* hydroxylated α-cristobalite SiO₂(101) (single silanols, 4.9 OH/nm²), reaction O-Y(C5H5)2* + H2O → O-Y(C5H5)(OH)* + CpH (co-reactant's ligand exchange; following O-H* + YCp3 → O-Y(C5H5)2* + CpH; the grafted Y is bonded to one O and one OH of the surface), computational cell spanning 1.63 nm^2: r2SCAN+rVV10 equilibrium length of the product's newly created Y-O bond 2.06 Å, equilibrium length of the product's newly created H-O bond 1.00 Å
* short-circuited Ru(0001)/Pca2_1-Hf₀.₅Zr₀.₅O₂(111)/Ru(0001) heterostructure, 6 cation planes thick, ordered alloy, hcp Ru strained to fit the film, abrupt single-domain model, polarization counted from cubic fluorite, with Zn in place of all the outermost cations and 1 O removed for each outermost cation at its top interface, polarized away from the top interface: r2SCAN+rVV10 (remark: not checked against measurements) out-of-plane polarization change ΔPz from cubic fluorite to the film-center structure at zero field 21.8 μC/cm2, electric displacement D at the film center 18.6 μC/cm2, through-thickness strain in the middle of the film relative to bulk strained to the same in-plane lattice 0.2 %, mean out-of-plane polar cation–anion displacement δz in the bulk crystal 0.17 Å
* clean rhodium (111) surface, ordered monolayer of the amine C10H6F17N (R-NH2 → RNH2*, R = 1H,1H,2H,2H-perfluorodecyl), 2.68 molecules/nm², 1 per cell: rev-vdW-DF2 (remark: this kind of calculation missed its lab check; such tilts were far too large) chain tilt θt away from the perpendicular to the surface 50 deg
* amorphous indium gallium oxide with an atomic In:Ga ratio of 1:2, O atom (neighbours Ga at 1.87 Å (which has 4 O), In at 2.06 Å (7 O), In at 2.18 Å (6 O); 3.84 Å from the defect) at an O vacancy (charge 0; the missing O was bonded to 1 In and 2 Ga; nearest metals Ga at 1.5 Å, In at 1.5 Å, Ga at 2.5 Å, Ga at 3.3 Å and In at 3.4 Å): HSE06 on r2SCAN geometries (remark: such values missed their lab check; a learned potential made the glass) C_Q(¹⁷O) 3.35 MHz, ηQ 0.61
* 3R-MoS₂, K in an interstitial position: HSE06 (remark: a lower state may be missing; this method missed its lab check) q_max (stable charge states) 1 e, lowest thermodynamically stable charge state 0.00 e
* gas-phase insertion ScCp2Cl + SiCl2 → Sc(SiCl3)Cp2: ωB97X-D3(BJ) (remark: the bond is only partly broken in the product) Hirshfeld charge at the Sc center of the product 0.31 e, Hirshfeld charge at the Si center of the product 0.16 e
* (V_O + H) near the interface of cation-terminated In₀.₅Ga₀.₅As(001) with overlying Al₂O₃, 0.1 Å from interface 1 into the In₀.₅Ga₀.₅As, whose upper (001) face is cation-terminated and abuts Al₂O₃: HSE06 (remark: one site in one model; the passivant doesn't stay bonded at the defect; this method missed its lab check) Fermi contact coupling of 115In at the atom carrying the most spin, charge state 0 8494.8 MHz
* unsupported 6-cation-layer (111) slab cleaved from ferroelectric o-HfO₂ (Pca21), c-polarized, +P face with 1 extra OH⁻ and −P face with 1 extra H⁺, doped 2 La for Hf with 1 O vacancy per 45 Å² cell, dopants central: r2SCAN+rVV10 (remark: not checked against measurements) ⟨ECoN⟩ of La 7.85, average La bond length 2.451 Å, avg. La partial charge (Bader) 2.14 e, smallest lanthanum–lanthanum spacing 3.49 Å, minimum La–oxygen vacancy separation 3.36 Å, average change in the vectors between bonded atoms far from any dopant 0.08 Å
* the reaction SiCl2OCH(CH3)2* → SiClOCH(CH3)2* + Cl* on Si/Ti-terminated C54-TiSi2(131) (axes a < b < c): r2SCAN+rVV10//rev-vdW-DF2 (remark: the same calculation in rev-vdW-DF2 missed its lab check) forward barrier Ea,fwd, referenced to the adsorbed reactant 0.03 eV
* Sn:HfO₂ in the non-polar Pbcn phase, 6.25% Sn on cation sites, Hf₃₀Sn₂O₆₄ SQS supercell, one configuration, matched to the polar phase's (111) plane at +2% biaxial strain, own lowest-energy orientation: HSE06 on r2SCAN+rVV10 geometries (remark: not checked against measurements) relative energy (polar Pca2_1 film = 0) -10.4 meV per formula unit
* the gas-phase silylation Ti(CH3)Cl3 + SiH2Cl2 → Ti(SiHCl2)Cl3 + CH4: transition-state theory with Eckart tunneling on PW6B95-D3(BJ)//ωB97X-D3(BJ) (remark: not checked against measurements) log10 rate constant (cm3 molecule-1 s-1, 100 °C, high-P limit) -29.7, log10 rate constant (cm3 molecule-1 s-1, 200 °C, high-P limit) -26.7, log10 rate constant (cm3 molecule-1 s-1, 300 °C, high-P limit) -24.7, log10 rate constant (cm3 molecule-1 s-1, 400 °C, high-P limit) -23.3
* the gas-phase ion-pair formation e⁻ + SiEt3Cl → SiEt3⁺ + Cl⁻ + e⁻: CCSD(T)//ωB97X-D3(BJ) (remark: not checked against measurements) thermochemical threshold Eth(0 K) 7.59 eV
* polar orthorhombic (Pca21) Hf0.5Zr0.5O2 with Ca on 6.25% of the cation sites and Ta on 12.5% of the cation sites, stress-free, one quasi-random Hf13Zr13Ta4Ca2O64 cell: r2SCAN+rVV10 theoretical density 8.261 g/cm^3, effective IR-active phonon frequency 300 cm^-1
* aqueous [Hg(C10H12N2O8)(H2O)]²⁻, capped trigonal prismatic, singlet, ligand bound by 2 amine N and 4 carboxyl O; ligand, in any protonation state: ethylenediaminetetraacetate: ωB97M-V/SMD//B3LYP-D4 with 12 explicit outer waters total outer-water charge (IAO) -0.61 e
* W (Pm-3n), interstitial C, most stable site, C next to 5 W: r2SCAN lowest of the three local vibrational mode energies of C (host atoms fixed) 43 meV, C LVM energy (middle of 3 modes, fixed host) 68 meV, highest vibrational mode energy ħω of C (host atoms fixed) 112 meV
* diamond cubic Si (Fd3̄m), Se–Te defect pair (Se_Si–Te_Si), charge +1, spin 1/2, about C3v symmetry, nucleus: Si with 4 Si at 2.34 to 2.36 Å, 5.79 Å from the atom with the most spin, mean of 3 alike: PBEsol on HSE06 geometries (remark: probably depends on the cell's size; sensitive to the k-mesh) local spin population from Voronoi analysis 0.005 electrons
* BP (F-43m) with Te on 1.56% of the P sites (6.7×10²⁰ cm⁻³), periodic array of neutral dopants, at the undoped r2SCAN lattice, no spin-orbit coupling: TASK on r2SCAN geometries (remark: not checked against measurements) relative band velocity at EF (doped/undoped, with the dopant-array band-folding correction) 1, spectral weight of the band crossing EF after unfolding 99 %, contribution of tellurium orbitals to the band on the Fermi surface (FS) 3.0 %, fraction of the band on the replaced host atom prior to doping, at the Fermi surface 1.0 %
* amorphous In-Ga-Zn-O (In:Ga:Zn = 2:1:1), O atom (neighbours Ga at 1.90 Å (which has 4 O), In at 2.11 Å (5 O), In at 2.21 Å (6 O), Zn at 2.25 Å (5 O); 3.72 Å from the defect) at an O vacancy (charge 0; the missing O was bonded to 2 In, 1 Ga and 1 Zn; nearest metals Ga at 2.2 Å, Zn at 2.2 Å, In at 2.3 Å, In at 2.6 Å and In at 3.0 Å), 1 eV smearing, energy calibration from the experimental ZnO peak position: r2SCAN with half a core hole (remark: not checked against measurements; a learned potential made the glass; includes a lasting rearrangement of the glass) σ_peak (O K-edge absorption, 1st of 3 peaks) 1.13 Mb, peak absorption cross section at the oxygen K edge (2nd peak out of 3) 1.20 Mb, O K-edge NEXAFS cross section at the 3rd of 3 maxima 0.59 Mb
* Al replacing Si at the coincidence-lattice interface between Si-terminated CoSi₂(111) and N-terminated TaN(0001) in the WC structure, one solute atom per 0.86 nm², with TaN strained -2.2% and -2.2% to fit a 7:12 surface-cell match at 10.9° rotation: r2SCAN (remark: not checked against measurements; an idealized interface, with no sites tried inside the TaN; a lower structure may exist; the clean interface may be only metastable; the conductor would break within itself first; the fracture surfaces are metastable) E_seg^surf for solute left on TaN after separation (reference: substitutional site in bulk CoSi₂, negative if bound) -1.14 eV
* the reaction (CH3)2NNH2* → CH3N(CH2)NH2* + H* on Ru(0001) precovered with 4.9 C2H5 per nm², 1.02 nm² cell: RPBE//rev-vdW-DF2 (remark: the layer has a lower arrangement that the search missed; the search may have missed a lower arrangement of the layer; the reactant is unbound in this method, so this means little) forward barrier Ea,fwd, referenced to the adsorbed reactant 1.07 eV
* amorphous indium gallium oxide with an atomic In:Ga ratio of 1:5, O atom (bonded to 1 In and 2 Ga at 1.83 to 2.12 Å) (the lower in coupling of 2 such), defect-free, melt-quenched sample 7: r2SCAN with semicore states (remark: such values missed their lab check; a learned potential made the glass) C_Q(¹⁷O) 5.18 MHz
* an interstitial N2 molecule in amorphous In-Ga oxide (In:Ga = 2:1): HISS (remark: a learned potential made the glass; not checked against measurements; a lower hop is often missed; one hop doesn't show how mobile it is) std. dev. among sites neighboring voids of the lowest single-hop Ea for N₂ migration (charge 0) 0.66 eV
* LaF₃(0001) surface, reaction La(OiPr)3* → La vacancy + La(OiPr)3(g) at a top La atom (originally bonded to 9 F), in-plane supercell area: 1.33 nm2: RPBE//r2SCAN+rVV10 (remark: not checked against measurements) energy cost of releasing the etch product from the surface into the gas phase 1.83 eV
* 2×1 reconstructed Si₀.₅Ge₀.₅(100) surface, each dimer atom bearing one H, with O added at a density of 1.6 per square nanometre, recoil ejection of SiO2 from the surface, kick along the outward normal to the group SiO2 as a whole with ligands that it shared with its neighbours, which has 1 Si-Si, 1 Si-Ge and 2 O-Si bonds to the surface and whose Si lies 2.70 Å below the highest atom, 1.22 nm² cell at 0 K: r2SCAN+rVV10 on r2SCAN geometries (remark: not checked against measurements) unrelaxed removal energy of neutral SiO₂ (all atoms fixed) 11.88 eV